Calculated properties

- BaCa3Cu2Rh6 (space group R3m), -3.6% uniaxial deformation along [0001]: hybrid DFT (HSE06) volume 18 Å³ per atom
- O6P2W (space group C2/m): DFT (r2SCAN) (remark: doubtful) mean electron mass 0.84 electron masses
- F12MnSnTl4 (space group R-3m), under 2 GPa pressure: DFT-PBEsol volume 16 Å³ per atom
- CuGaSTe (space group Cc): PET-MAD-S 1.6 (machine-learned potential) volume 23 Å³ per atom
- monoclinic Ga2S3 (space group Cc), +3.6% equibiaxial strain in (001), other strain components zero: hybrid DFT (HSE06) mean electron mass 0.30 electron masses
- Al5Ni2Zr (space group I4/mmm): PBEsol+DMFT largest lasting moment of a d shell in the paramagnet 0.041 μB, largest instantaneous moment of a d shell 0.923 μB, mass enhancement of the quasiparticles 1.075
- AuGa4Pt3Sr2 (space group P-4m2), lattice fixed to that of Sr2Pt3AuSn4: DFT (LDA) (remark: doubtful) density of states within about 0.2 eV of the Fermi level 0.476 states/eV per atom
- CFN (space group Pmmn): r²SCAN+D3(BJ) computed smallest direct gap 6.203 eV